Simulation summary

When CaBePH in No. 129 is calculated with HSE06 with spin-orbit coupling where it matters, at 300 K, the density of states effective mass of holes calculated with the HSE06 hybrid functional is 2.63 mₑ.
When ordered Mg3As1.5P0.5 in No. 206 (carriers: holes) is calculated with HSE06 with spin-orbit coupling where it matters, at 300 K, the density of states effective mass of holes calculated with the HSE06 hybrid functional is 1.90 mₑ.
When Mg6ZnAlSbTe7 in No. 6 (carriers: holes) is calculated with HSE06 with spin-orbit coupling where it matters, at 300 K, the density of states effective mass of holes calculated with the HSE06 hybrid functional is 0.83 mₑ.
When CaAl2Te4 in No. 97 is calculated with HSE06 with spin-orbit coupling where it matters, at 300 K, the density of states effective mass of holes calculated with the HSE06 hybrid functional is 1.00 mₑ.
We ran HSE06 with spin-orbit coupling where it matters, at 300 K on Cs2Rb2BaSrTh2O8 in Pma2 (carriers: holes) and found that its density of states effective mass of holes calculated with the HSE06 hybrid functional is 3.32 mₑ.
We ran HSE06 with spin-orbit coupling where it matters, at 300 K on Mg3SeS2 in No. 63 (carriers: holes) and found that its density of states effective mass of holes calculated with the HSE06 hybrid functional is 1.32 mₑ.
We ran HSE06 with spin-orbit coupling where it matters, at 300 K on Ag2BeSiSe4 in No. 7 (carriers: holes) and found that its density of states effective mass of holes calculated with the HSE06 hybrid functional is 0.75 mₑ.
We ran HSE06 with spin-orbit coupling where it matters, at 300 K on zinc-blende AlP in F-43m and found that its density of states effective mass of holes calculated with the HSE06 hybrid functional is 1.58 mₑ.
We ran HSE06 with spin-orbit coupling where it matters, at 300 K on ordered In0.5Al0.5P in No. 31 and found that its density of states effective mass of holes calculated with the HSE06 hybrid functional is 1.17 mₑ.
When B3 beryllium selenide is calculated with HSE06 with spin-orbit coupling where it matters, at 300 K, the density of states effective mass of holes calculated with the HSE06 hybrid functional is 0.90 mₑ.
When MgGa2Te4 in No. 82 is calculated with HSE06 with spin-orbit coupling where it matters, at 300 K, the density of states effective mass of holes calculated with the HSE06 hybrid functional is 1.13 mₑ.
We ran HSE06 with spin-orbit coupling where it matters, at 300 K on ordered Ga0.75Al0.25N in No. 63 (carriers: holes) and found that its density of states effective mass of holes calculated with the HSE06 hybrid functional is 2.33 mₑ.
We ran HSE06 with spin-orbit coupling where it matters, at 300 K on MgBe2Te3 in Cmc21 (carriers: holes) and found that its density of states effective mass of holes calculated with the HSE06 hybrid functional is 0.51 mₑ.
We ran HSE06 with spin-orbit coupling where it matters, at 300 K on Al4Sb2Te2Se in No. 36 (carriers: holes) and found that its density of states effective mass of holes calculated with the HSE06 hybrid functional is 0.80 mₑ.
We ran HSE06 with spin-orbit coupling where it matters, at 300 K on CdBeTe2 in No. 29 and found that its density of states effective mass of holes calculated with the HSE06 hybrid functional is 0.54 mₑ.
When Zn2Be2Se3S in C2 is calculated with HSE06 with spin-orbit coupling where it matters, at 300 K, the density of states effective mass of holes calculated with the HSE06 hybrid functional is 0.61 mₑ.
When MgBe3TeSe3 in No. 31 (carriers: holes) is calculated with HSE06 with spin-orbit coupling where it matters, at 300 K, the density of states effective mass of holes calculated with the HSE06 hybrid functional is 0.80 mₑ.
We ran HSE06 with spin-orbit coupling where it matters, at 300 K on ZnBe3Se4 in No. 6 and found that its density of states effective mass of holes calculated with the HSE06 hybrid functional is 0.59 mₑ.
When ordered BeTe0.5Se0.5 in No. 33 (carriers: holes) is calculated with HSE06 with spin-orbit coupling where it matters, at 300 K, the density of states effective mass of holes calculated with the HSE06 hybrid functional is 0.49 mₑ.
We ran HSE06 with spin-orbit coupling where it matters, at 300 K on CaHfN2 in No. 129 and found that its density of states effective mass of holes calculated with the HSE06 hybrid functional is 0.74 mₑ.
When Mg23ZnSb4As4N8 in P4/mmm is calculated with HSE06 with spin-orbit coupling where it matters, at 300 K, the density of states effective mass of holes calculated with the HSE06 hybrid functional is 0.52 mₑ.
We ran HSE06 with spin-orbit coupling where it matters, at 300 K on ZnInAl4As5Te in No. 26 (carriers: holes) and found that its density of states effective mass of holes calculated with the HSE06 hybrid functional is 0.47 mₑ.
We ran HSE06 with spin-orbit coupling where it matters, at 300 K on SrSnN2 in I-42d and found that its density of states effective mass of holes calculated with the HSE06 hybrid functional is 1.33 mₑ.
We ran HSE06 with spin-orbit coupling where it matters, at 300 K on ZnInGaP4H4 in No. 82 and found that its density of states effective mass of holes calculated with the HSE06 hybrid functional is 1.64 mₑ.
We ran HSE06 with spin-orbit coupling where it matters, at 300 K on CdZnBe2Te4 in No. 82 and found that its density of states effective mass of holes calculated with the HSE06 hybrid functional is 0.59 mₑ.
We ran HSE06 with spin-orbit coupling where it matters, at 300 K on Pb3WN4 in No. 217 and found that its density of states effective mass of holes calculated with the HSE06 hybrid functional is 3.11 mₑ.
When BaIr2S4 in No. 11 (carriers: holes) is calculated with HSE06 with spin-orbit coupling where it matters, at 300 K, the density of states effective mass of holes calculated with the HSE06 hybrid functional is 4.36 mₑ.
We ran HSE06 with spin-orbit coupling where it matters, at 300 K on Al2GeTe in No. 122 and found that its density of states effective mass of holes calculated with the HSE06 hybrid functional is 0.39 mₑ.
We ran HSE06 with spin-orbit coupling where it matters, at 300 K on SrHfN2 in P4/nmm and found that its density of states effective mass of holes calculated with the HSE06 hybrid functional is 1.05 mₑ.
When Al3Si2As3 in No. 31 (carriers: holes) is calculated with HSE06 with spin-orbit coupling where it matters, at 300 K, the density of states effective mass of holes calculated with the HSE06 hybrid functional is 0.81 mₑ.
We ran HSE06 with spin-orbit coupling where it matters, at 300 K on CuBe2AlTe3Se in No. 1 (carriers: holes) and found that its density of states effective mass of holes calculated with the HSE06 hybrid functional is 0.45 mₑ.
When Ca3PN in No. 62 (carriers: holes) is calculated with HSE06 with spin-orbit coupling where it matters, at 300 K, the density of states effective mass of holes calculated with the HSE06 hybrid functional is 0.86 mₑ.